Calculated properties

According to PET-OMat-S (machine-learned potential), ordered Ta0.5Nb0.5O2 (space group Cmmm) has a GH of 95.00 GPa, a modulus of elasticity (Hill average) of 250.7 GPa, a Hill-averaged Poisson ratio of 0.320, a polycrystalline longitudinal sound velocity of 6.827 km/s, a shear sound speed (polycrystalline) of 3.516 km/s and a Debye temperature from elastic constants of 509.6 K. According to PBE0@PBE, RbYCdN2 (space group P222) has a calculated lowest direct band-gap energy E_dir of 1.869 eV. According to PET-OMat-S (machine-learned potential), BePr3PSe4 (space group P-43m) has a mean atomic volume of 28 A^3/atom. At the DFT (PBE) level, ordered Cd0.5Zn0.5S (space group R3m) (remark: without LO-TO splitting) shows a maximum zone-center phonon frequency (no LO-TO splitting) of 310 cm-1. According to DFT (PBE), CaSn2CdO4 (space group Pm) has a calculated energy band gap of 0.9 eV. At the SevenNet-0 (machine-learned potential) level, W2MoN3 (space group Imm2) (+2.4% equibiaxial strain in (001)) shows an E_strain of 18.41 meV/atom and a mean biaxial stress (tension positive) of 11.21 GPa. At the DFT (r2SCAN) level, Pb2ZrHfO6 (space group P4/mmm) shows a mean atomic volume of 14 A^3/atom. According to DFT (LDA), MgScGaSnN4 (space group Pm) has an electron band mass of 0.24 m₀. According to r²SCAN+rVV10, BiMnS3 (space group C2/m) (+0.75% equibiaxial strain in (010)) has a total magnetic moment per atom of 0.0 μB/atom. According to SevenNet-0+D3(BJ) (machine-learned potential), Al5AsSb4 (space group Imm2) has a formation enthalpy of -0.2 eV/atom. According to DFT (PBEsol), ordered PbS0.25Se0.75 (space group P4/mmm) (uniaxial strain ε = -1.5% along [001]) (remark: without LO-TO splitting) has a maximum zone-center phonon frequency (no LO-TO splitting) of 188 cm-1. At the DFT (r2SCAN) level, inverse spinel magnesium gallate (space group Imma) shows a bulk modulus B0 of 197 GPa. Experiment gives MgGa2O4 (spinel, Fd-3m) a bulk modulus of 192 GPa (derived from measured elastic constants). According to DFT (r2SCAN), NaCuS (space group P4/nmm) (+1% equibiaxial strain in (001)) has a minimum optical phonon frequency ω_min at the Γ point (imaginary modes negative) of 75.06 cm-1. According to DFT (PBE), TiSiO4 (space group Cmmm) (-1% uniaxial strain along [001]) has an E_strain of 1.364 meV/atom and a uniaxial stress (tension positive) of -4.516 GPa. According to DFT (r2SCAN), Sc5In2N7 (space group I4/mmm) (uniaxial strain ε = -1.5% along [001]) has a calculated lowest direct band-gap energy E_dir of 0.649 eV. At the PET-MAD-S 1.6 (machine-learned potential) level, ScAuC (space group P63mc) shows a GH of 40.68 GPa, a modulus of elasticity (Hill average) of 108.3 GPa, an elastic tensor component C11 of 146.5 GPa, an elastic tensor component C12 of 83.54 GPa, an elastic tensor component C13 of 86.39 GPa and an elastic tensor component C33 of 155.8 GPa. According to DFT (LDA), Na6SiWO8 (space group P2) (+0.5% equibiaxial strain in (100)) has a calculated lowest direct band-gap energy E_dir of 2.947 eV. At the DFT (PBEsol) level, Li2YInO4 (space group I-4m2) shows an ε(0) of 38. At the DFT (PBE) level, ZrCoSi2 (space group Pmn21) shows a DOS near EF (about ±0.2 eV) of 0.445 states/eV per atom. According to SevenNet-l3i5 (machine-learned potential), ordered MnTe0.75Se0.25 (space group Pm-3m) (remark: not the ground state) has a bulk modulus B0 of 36 GPa. At the LAK level, Cd2HfSnO6 (space group C2/m) shows a calculated lowest direct band-gap energy E_dir of 2.666 eV. According to DFT (PBE), BVSe4 (space group Cmmm) (at 15 gigapascals) has a total magnetic moment per atom of 0.1 μB/atom. According to DFT (r2SCAN), ordered Hf0.25Ti0.75O2 (space group Cmmm) (same cell size and shape as HfZr3O8) has a calculated lowest direct band-gap energy E_dir of 1.471 eV. At the DFT (PBE) level, Sc5Ni15B (space group P4/mmm) shows an a of 3.792 Å and a c of 18.21 Å. At the DFT (PBEsol) level, ordered In0.75Ga0.25N (space group P3m1) shows a GH of 59.61 GPa, a modulus of elasticity (Hill average) of 157.1 GPa, an elastic tensor component C11 of 224.2 GPa, an elastic tensor component C12 of 105.9 GPa, an elastic tensor component C13 of 92.24 GPa and an elastic tensor component C33 of 263.9 GPa. According to DFT (PBE), Cs2AuO4 (space group I4/mmm) (same cell size and shape as Cs2AuF4) has a DOS near EF (about ±0.2 eV) of 2.327 states/eV per atom. According to DFT (r2SCAN), a two-dimensional (2D) nanosheet of CuCl2 (copper(II) chloride) (-3% in-plane uniaxial strain perpendicular to the shortest lattice vector) (remark: doubtful) has a total magnetic moment per atom of 0.3 μB/atom. At the LDA (VWN) level, MgZnSeTe (space group R3m) shows a DOS near EF (about ±0.2 eV) of 0.192 states/eV per atom and a mean magnitude of the group velocity on the Fermi surface of 4.576 10⁵ m/s. At the DFT (r2SCAN) level, NbWSi4 (space group Cmmm) shows a DOS near EF (about ±0.2 eV) of 0.243 states/eV per atom. According to DFT (r2SCAN), a two-dimensional (2D) nanosheet of LaYGeI2 (under an in-plane biaxial strain of +0.75%) has an electron band mass of 0.32 m₀. According to hybrid DFT (HSE06), TlO4Cl (space group F-43m) (+1.5% equibiaxial strain in (001)) has a calculated energy band gap of 6.2 eV. According to DFT (PBE), alpha-bismuth triborate ((100) plane strained biaxially by +2.25%, remaining dimensions unchanged) has an E_strain of 5.071 meV/atom and a mean biaxial stress (tension positive) of 2.788 GPa.